Calculated properties

r2SCAN+rVV10 gives hexagonal Ru7B3(11-20) on orthorhombic InBr(110) a shortest distance across the interface of 2.49 Å and an interfacial dipole of -0.16 eV. r2SCAN+rVV10 with HSE06 band edges predicts that a cubic TaIr3(100) contact to cubic Co3O4(100) (remark: this method failed a lab check: a barrier's change between two metals on one substrate) has an electron Schottky barrier of 1.55 eV and a hole Schottky barrier of 1.65 eV. r2SCAN+rVV10 predicts that cubic SrHg(110) on B2 LiTl(110) has a work of separation of 1.17 J m⁻², a shortest distance across the interface of 2.96 Å and a ΔΦ (film relative to the substrate) of -0.60 eV. r2SCAN+rVV10 with HSE06 band edges gives the tetragonal InGaP2(112) [zincblende (110)]/cubic Si(110) interface, coincidence cell 2 (remark: not checked against measurements) a band offset VBM(film) − VBM(substrate) of -0.19 eV and a band offset CBM(film) − CBM(substrate) of 0.47 eV. r2SCAN+rVV10 predicts that B3 AlSb(110) on tetragonal Ga2AsP(112) [zincblende (110)] has a work of separation of 0.85 J m⁻², a shortest distance across the interface of 2.41 Å and an interfacial dipole of -0.06 eV. r2SCAN+rVV10 with HSE06 band edges predicts that the tetragonal CdGeAs2(101)/tetragonal CdSiAs2(101) interface, coincidence cell 2 (remark: not checked against measurements) has a band offset VBM(film) − VBM(substrate) of 0.28 eV and a band offset CBM(film) − CBM(substrate) of -0.72 eV. a dielectric-dependent hybrid with spin–orbit coupling gives the β-Al0.75Ga1.25O3–β-Al0.5Ga1.5O3 heterointerface grown on β-Al0.75Ga1.25O3(001) (remark: this method failed a lab check: barrier for holes) a band offset VBM(first layer) − VBM(second layer) of -0.089 eV. r2SCAN+rVV10 with HSE06 band edges predicts that RuAl(110) on HfO2(101) (tetragonal zirconia structure) has an electron Schottky barrier of 2.37 eV. r2SCAN with hybrid band edges gives the a-La0.9Be0.1O0.88N0.38–GaN interface (remark: a learned potential made the glass; this method failed a lab check: barrier for electrons) a band offset CBM(insulator) − CBM(semiconductor) of 0.922 eV. HSE06 with spin–orbit coupling gives the AlSb–Hg0.3125Cd0.6875Se heterointerface grown on Hg0.3125Cd0.6875Se(110) (remark: this method failed a lab check: barrier for electrons) a band offset CBM(second layer) − CBM(first layer) of -1.553 eV. r2SCAN+rVV10 with HSE06 band edges predicts that the cubic MgRh2O4(100)/antiferroelectric PbZrO3(001) interface has a band offset VBM(film) − VBM(substrate) of -0.71 eV and a band offset CBM(film) − CBM(substrate) of -1.13 eV. r²SCAN gives ScPd2Ga on SiGe(001) an interface energy per unit area of 0.31 J m⁻². r2SCAN+rVV10 gives Rh(111) on MoB2(10−14) (rhombohedral MoB2 structure) (remark: this method failed its lab check) a work of separation of 4.27 J m⁻², an adhesion energy W_ad (capped at twice the metal's surface energy) of 4.27 J m⁻² and a contact angle (CA) of 53 °. r2SCAN+rVV10 with HSE06 band edges predicts that the monoclinic ZnAs2(100)/rhombohedral NaInS2(10-14) interface has a band offset VBM(film) − VBM(substrate) of 1.92 eV and a band offset CBM(film) − CBM(substrate) of -0.01 eV. r2SCAN with hybrid band edges predicts that the a-Al0.8Tm0.2O1.5–GaAs interface (remark: a learned potential made the glass; this method failed its lab check; 4f levels left out) has a band offset CBM(insulator) − CBM(semiconductor) of 2.461 eV and a band offset VBM(semiconductor) − VBM(insulator) of 3.223 eV. r2SCAN+rVV10 gives hexagonal Zr(0001) on hexagonal MnAs(10-11) a work of separation of 3.30 J m⁻², a shortest distance across the interface of 2.58 Å and a ΔΦ (film relative to the substrate) of -0.51 eV. r²SCAN predicts that Si(110) contacted by NiSi, with Sc segregated at the interface has an interface energy per unit area of 0.74 J m⁻². r2SCAN with HSE06 band edges predicts that GaN(000-1) contacted by NbB2 (remark: this method failed its lab check) has an electron Schottky barrier of 1.00 eV and a hole Schottky barrier of 2.15 eV. r²SCAN gives largely disordered Al3Ni on amorphous ZrO2 with 7 O/nm² between them (remark: a learned potential made the glass; this method failed its lab check) an effective work function (EWF) of 3.670 eV. r2SCAN+rVV10 gives monoclinic TaAs2(10-1) on cubic ZrB12(111) a work of separation of 2.05 J m⁻², a shortest distance across the interface of 2.07 Å and a ΔΦ (film relative to the substrate) of -0.17 eV. r2SCAN with HSE06 band edges gives crystalline VN on amorphous ZrO2 with 2 O/nm² between them (remark: a learned potential made the glass; doubtful) a hole Schottky barrier of 3.446 eV. r2SCAN+rVV10 gives orthorhombic CuSe2(101) on orthorhombic PtO2(110) (remark: this method failed a lab check: work of separation) a work of separation of 1.42 J m⁻². r²SCAN predicts that S occupying the Si site at the SiO2/Si(001) boundary, abrupt model (0.42×10¹⁴ per cm²) (remark: another sort of site lies lower; an idealized interface; this method failed its lab check) has an E_seg (from bulk Si) of -0.32 eV and an upward shift of the SiO2 band edges relative to silicon caused by the dopant of -0.17 eV. r2SCAN+rVV10 gives cubic Ca(110) on half-Heusler YPtSb(110) a shortest distance across the interface of 2.73 Å and an interfacial dipole of -0.75 eV.